Simulation summary

Task: estimate the HSE06 result for InAl2GaAsPSb2 (P1, triclinic) (1 + 1 superlattice).
Answer: mean As–neighbor distance (4 nearest neighbors) 2.515 angstrom